Calculated properties

1. Pd3Sc3Mg2 (P63/mcm, no. 193), Lu_Sc, 1 out of 12: HSE06 density of states within about 0.4 eV of the Fermi level 0.602 states/eV per atom
2. CuRu4Ti5 (P4/m, no. 83): PBEsol density of states within about 0.4 eV of the Fermi level 0.602 states/eV per atom
3. PtTiS4 (P-3m1, no. 164), neutral Ti_Pt, calculated in a cell of 24 atoms: GFN1-xTB (tight binding) (remark: doubtful: it relaxed to a cell whose proportions differ from the given one's by over 8%) density of states within about 0.4 eV of the Fermi level 1.174 states/eV per atom
4. ordered InTe0.4Se0.4S0.2 (R3m, no. 160), Cl_S, 1 out of 4: PBEsol density of states within about 0.4 eV of the Fermi level 0.422 states/eV per atom
5. Hf2Ge (I4/mcm, no. 140), W_Ge, 1 out of 8: HSEsol density of states within about 0.4 eV of the Fermi level 0.492 states/eV per atom
6. Pd4Pt27Al (Pm-3m, no. 221): PBEsol density of states within about 0.4 eV of the Fermi level 1.370 states/eV per atom
7. B2 AlPd, Bi_Pd, 1 out of 16: PBEsol density of states within about 0.4 eV of the Fermi level 0.296 states/eV per atom
8. La2Ru2GeSi (P4mm): MVS density of states within about 0.4 eV of the Fermi level 0.672 states/eV per atom
9. Ir8In (I4/mmm), Ni substituting for Ir (next to 2 In and 10 Ir), 1 in 24: r2SCAN+rVV10 density of states within about 0.4 eV of the Fermi level 1.094 states/eV per atom
10. Ti3TaS2Te5Se (Pm): TPSS density of states within about 0.4 eV of the Fermi level 0.527 states/eV per atom
11. C15 Cr2Nb (Fd-3m, no. 227), Ga_Cr, 1 out of 16: r2SCAN+rVV10 density of states within about 0.4 eV of the Fermi level 0.882 states/eV per atom
12. NiY8 (P-62m, no. 189), neutral Y_i, calculated in a cell of 27 atoms: PBEsol density of states within about 0.4 eV of the Fermi level 1.186 states/eV per atom
13. Ir4LaCaP4 (P4/mmm, no. 123): PBEsol density of states within about 0.4 eV of the Fermi level 0.475 states/eV per atom
14. Rb2WClBr5 (I4mm), neutral W vacancy, 36-atom cell: r2SCAN (remark: doubtful: a missing or small moment may come from starting with too little spin, or none) density of states within about 0.4 eV of the Fermi level 0.616 states/eV per atom
15. IrCa2Sr (Cmcm, no. 63), neutral V_Ir, calculated in a cell of 24 atoms: r2SCAN+SOC density of states within about 0.4 eV of the Fermi level 0.584 states/eV per atom
16. La4Mg3Ge (P4/mmm, no. 123), Cd_Mg (14-fold site), 1 out of 12: r2SCAN density of states within about 0.4 eV of the Fermi level 0.904 states/eV per atom
17. MoTiHfSi6 (P2, no. 3), neutral Mo_Hf, calculated in a cell of 36 atoms: vdW-DF2 density of states within about 0.4 eV of the Fermi level 0.308 states/eV per atom
18. BiSnSrBaO6 (F-43m, no. 216): PBEsol density of states within about 0.4 eV of the Fermi level 0.105 states/eV per atom, highest zone-centre vibration of the computed cell 672.4 cm⁻¹
19. Al2Ti (I4/mmm, no. 139), neutral V_Ti, calculated in a cell of 27 atoms: LDA density of states within about 0.4 eV of the Fermi level 0.694 states/eV per atom
20. AlAg2Y (Fm-3m, no. 225), Au_Ag, 1 out of 32: HSE06 (remark: doubtful: the k-mesh, or the interpolation on it, may be too coarse) density of states within about 0.4 eV of the Fermi level 0.402 states/eV per atom
21. Ag3SiTe4 (I-42m, no. 121), Al_Si, 1 out of 5: r2SCAN+SOC density of states within about 0.4 eV of the Fermi level 0.475 states/eV per atom
22. CsKPb2Bi2 (Cm), Sn substituting for Bi, 1 in 12: SOGGA density of states within about 0.4 eV of the Fermi level 0.221 states/eV per atom
23. Mo6W5Ta (Immm, no. 71): r2SCAN density of states within about 0.4 eV of the Fermi level 0.451 states/eV per atom
24. Y5Se5S2 (C2/m, no. 12), Te_S, 1 out of 6: r2SCAN+SOC density of states within about 0.4 eV of the Fermi level 0.193 states/eV per atom